Calculated properties

When rocksalt-structured AlN with 8.33% of its cation sites taken by Zn and 4.17% by Ta (fully relaxed, single Al42Zn4Ta2N48 SQS) is calculated with r²SCAN+rVV10 (remark: not checked against measurements), the a-axis length is 4.086 Å.

We ran LDA on zinc blende Ga0.75Sc0.25N doped with 4.17% In on the cation sites (fully relaxed, single Ga34Sc12In2N48 SQS) (remark: not checked against measurements) and found that its a-axis length is 4.563 Å.

When cation-codoped polar orthorhombic ZrO2 containing Sc (6.25% of cation sites) and Mo (3.12% of cation sites) (fully relaxed, single Zr29Sc2MoO64 SQS) is calculated with LDA (remark: not checked against measurements), the a-axis length is 5.206 Å, the b is 5.003 Å and the lattice constant c is 5.023 Å.

When wurtzite Al0.750Mg0.125Hf0.125N, 180° domain wall, (11-20) wall plane (a-plane (armchair) inversion domain boundary, one random occupation of 240 lattice sites) is calculated with r²SCAN+rVV10, the a (single domain) is 3.203 Å and the single-domain lattice parameter c is 5.016 Å.

When perovskite-type SrTiO3 incorporating 2 H in the interstices and 1 vacancy on the Sr sublattice per 4 formula units (most stable configuration found, fully relaxed, monoclinic Cm, pseudocubic a ≤ b ≤ c) is calculated with PBEsol (remark: not checked against measurements), the unit-cell dimension a is 3.870 Å, the lattice constant b is 3.872 Å, the lattice parameter c is 3.948 Å, the V/Z is 59.16 Å³, the ⟨B–X–B⟩ angle (B = octahedral cation, X = bridging anion) is 161.6 degrees and the maximum deviation of the cell angles from 90° is 0.1 degrees.

We ran r²SCAN+rVV10 on cerium-doped HfO2 in the polar Pca2_1 phase, Ce on 6.25% of cation sites ((111) film, ε_xx = ε_yy = -2%, single SQS cell (Hf30Ce2O64)) (remark: not checked against measurements) and found that its a-axis length is 5.200 Å, its b is 5.014 Å and its lattice constant c is 5.047 Å.

We ran r²SCAN+rVV10 on layered hexagonal (held flat) GaN with Mg on 6.25% of the cation sites and compensating vacancies on 2.08% of the N sites (stress-free, one quasi-random Ga45Mg3N47 cell) (remark: not checked against measurements) and found that its a-axis length is 3.334 Å and its lattice constant c is 4.622 Å.

When wurtzite AlN co-doped with Mg (8.33% of cation sites) and Ti (8.33% of cation sites) ((0001) film, ε_xx = ε_yy = 0%, single SQS cell (Al40Mg4Ti4N48)) is calculated with LDA (remark: not checked against measurements), the a-axis length is 3.131 Å and the lattice constant c is 4.941 Å.

We ran r2SCAN on layered hexagonal GaN doped with 4.17 cat% Lu, held flat (fully relaxed, single Ga46Lu2N48 SQS) (remark: not checked against measurements) and found that its a-axis length is 3.328 Å and its lattice constant c is 4.738 Å.

We ran r2SCAN on layered hexagonal GaN doped with 25 cat% Er, held flat (fully relaxed, single Ga36Er12N48 SQS) (remark: not checked against measurements) and found that its a-axis length is 3.472 Å and its lattice constant c is 4.778 Å.

When layered hexagonal (held flat) Al0.75Sc0.25N with compensating vacancies on 4.17% of the cation sites and compensating vacancies on 4.17% of the N sites (fully relaxed, single Al34Sc12N46 SQS) is calculated with r2SCAN, the a-axis length is 3.397 Å and the lattice constant c is 4.283 Å.

We ran r2SCAN on In3Te4 [R-3m] (remark: without dispersion, so weakly bound layers or chains may lie too far apart) and found that its hexagonal lattice constant a is 4.300 Å and its cell dimension c referred to hexagonal axes is 42.171 Å.

We ran LDA on perovskite BaTiO3 with 2 substitutional Ta_Ti and 1 V_Ba in 8 formula units (most stable configuration found, fully relaxed, monoclinic Cm, pseudocubic a ≤ b ≤ c) (remark: not checked against measurements) and found that its unit-cell dimension a is 3.950 Å, its lattice constant b is 3.950 Å, its lattice parameter c is 3.971 Å, its V/Z is 61.94 Å³, its ⟨B–X–B⟩ angle (B = octahedral cation, X = bridging anion) is 174.3 degrees and its maximum deviation of the cell angles from 90° is 0.2 degrees.

When planar-constrained hexagonal h-GaN with 16.7% of the cations replaced by Ca and 8.33% by Ta (fully relaxed, single Ga36Ca8Ta4N48 SQS) is calculated with r2SCAN (remark: not checked against measurements), the a-axis length is 3.468 Å and the lattice constant c is 4.652 Å.

When layered hexagonal GaN doped with 8.33 cat% Y, held flat (in-plane cell vectors of the wurtzite phase's (0001) plane scaled by +1% biaxial strain, one special quasi-random Ga44Y4N48 cell) is calculated with PBEsol (remark: not checked against measurements), the a-axis length is 3.268 Å and the lattice constant c is 4.989 Å.

When Y-substituted polar orthorhombic ZrO2 with Y on 6.25% of cation sites and 1.56% of the O sites vacant to compensate it ((111) film, ε_xx = ε_yy = -1%, single SQS cell (Zr30Y2O63)) is calculated with r²SCAN+rVV10 (remark: not checked against measurements), the a-axis length is 5.253 Å, the b is 5.060 Å and the lattice constant c is 5.103 Å.

When layered hexagonal GaN doped with 4.17 cat% Sb, held flat (fully relaxed, single Ga46Sb2N48 SQS) is calculated with LDA (remark: not checked against measurements), the a-axis length is 3.285 Å and the lattice constant c is 4.818 Å.

When wurtzite AlN co-doped with Mg (25% of cation sites) and Ge (25% of cation sites) (fully relaxed, single Al24Mg12Ge12N48 SQS) is calculated with r²SCAN+rVV10 (remark: not checked against measurements), the a-axis length is 3.170 Å and the lattice constant c is 5.078 Å.

We ran r2SCAN on layered hexagonal GaN doped with 8.33 cat% Lu, held flat (fully relaxed, single Ga44Lu4N48 SQS) (remark: not checked against measurements) and found that its a-axis length is 3.355 Å and its lattice constant c is 4.729 Å.

When rutile TiO2 with 1 Ti replaced by Sn in a supercell of 8 formula units ((101) epi layer, fully strained to RuO2, sp. gr. P1, a, b, c directions of the ideal rutile cell) is calculated with PBEsol (remark: not checked against measurements; for one orientation of the dopants), the unit-cell dimension a is 4.625 Å, the lattice constant b is 4.466 Å, the lattice parameter c is 2.991 Å, the V/Z is 30.88 Å³ and the maximum deviation of the cell angles from 90° is 1.7 degrees.

When wurtzite AlN with Mg on 8.33% of the cation sites and Ge on 8.33% of the cation sites (stress-free, one quasi-random Al40Mg4Ge4N48 cell) is calculated with PBEsol (remark: not checked against measurements), the a-axis length is 3.135 Å and the lattice constant c is 5.021 Å.

We ran HSE06 on wurtzite AlN with Mg on 12.5% of the cation sites and Mo on 4.17% of the cation sites (stress-free, one quasi-random Al40Mg6Mo2N48 cell) (remark: not checked against measurements) and found that its a-axis length is 3.157 Å and its lattice constant c is 4.991 Å.

When zinc blende Al0.67Sc0.33N with In on 16.7% of the cation sites (stress-free, one quasi-random Al24Sc16In8N48 cell) is calculated with r2SCAN (remark: not checked against measurements), the a-axis length is 4.638 Å.

When rutile TiO2 with 1 Hf for Ti in 8 formula units ((110) film clamped to the lattice of RuO2, space group P1, the ideal rutile cell's axes a ≤ b) is calculated with LDA (remark: not checked against measurements; for one orientation of the dopants), the unit-cell dimension a is 4.481 Å, the lattice constant b is 4.481 Å, the lattice parameter c is 3.077 Å, the V/Z is 30.89 Å³ and the maximum deviation of the cell angles from 90° is 0.9 degrees.